PBEsol run on HfTiO4 (I41md), +2.25% biaxial strain in the (001) plane finished: lattice constant a = 6.832 Å, lattice constant c = 6.087 Å, density = 6.788 g/cm³, mean distance to the nearest neighbour = 1.974 Å, shortest distance from Ti to its first shell of neighbours = 1.952 Å, longest distance from Ti to its first shell of neighbours = 2.087 Å; vs expt.: unstrained HfTiO4 (Pbcn): density = 7.21 g/cm³
PBE+U run on SrV2Al2O7 (P1, no. 1) finished: lattice constant a = 5.226 Å, lattice constant b = 5.413 Å, lattice constant c = 7.441 Å